First-principles data

potassium tetraperoxochromate(V) (K3Cr(O2)4) [I-42m, #121] | r²SCAN+U (remark: the magnetic order is undecided) | net magnetic moment μ: 0.08 μB/atom
titanium tritelluride (TiTe3) [P21/m, #11], (100) slab | r²SCAN+D4 | E_surf: 0.21 J m-2
Mg3In2Se6 [R3, #146], (11-23) slab | r²SCAN+rVV10 | E_surf: 0.58 J m-2
sodium hexafluorostannate (Na2SnF6) [P42/mnm, #136] | r2SCAN meta-GGA | electron polaron level depth (E_CBM − ε_pol): 3.12 eV | EST (electron): 1.03 eV | small electron polaron binding energy on a metal or metalloid site: 1.03 eV
Pd5Te7 [C2/m, #12] | r2SCAN meta-GGA | formation enthalpy: -0.25 eV per atom
Cs2NiO2 [I4/mmm, #139], (110) slab | PET-MAD | MLIP molecular adsorption energy of CH4 (MLIP-relaxed structures): -0.25 eV
CoIr5 [Cmmm] | r2SCAN meta-GGA | volumetric mass density: 20.51 g/cm^3 | decomposition energy ΔEd (compound minus competing phases): 15 meV/atom | cohesive energy: 6.71 eV per atom | D(EF): 0.80 per eV per atom
Ca3Ni4Ge4 [Immm] | r2SCAN meta-GGA | net magnetic moment μ: 0.00 μB/atom
DyRe2 [P63/mmc] | r2SCAN meta-GGA | formation enthalpy: -0.26 eV per atom
Bi7RhBr8 [P21/c, #14], Na interstitial defect | the study of a defect (r²SCAN+rVV10, against HSE06's band edges) | defect formation energy E_f (EF at midgap, most favorable chemical potentials): 0.62 eV | energy to form the interstitial from its elemental reservoir at a mid-gap Fermi level: -1.94 eV
W5N6 [P63/mcm] | r2SCAN meta-GGA | volumetric mass density: 14.36 g/cm^3 | decomposition energy ΔEd (compound minus competing phases): 172 meV/atom | cohesive energy: 6.58 eV per atom | D(EF): 0.02 per eV per atom
titanium digermanide (TiGe2) [Cmcm, #63] | r2SCAN meta-GGA | volumetric mass density: 6.65 g/cm^3 | decomposition energy ΔEd (compound minus competing phases): 39 meV/atom | cohesive energy: 4.55 eV per atom | D(EF): 0.26 per eV per atom; vs experiment: TiGe2 (TiSi2 type, Fddd): density 6.69 g/cm³ (X-ray)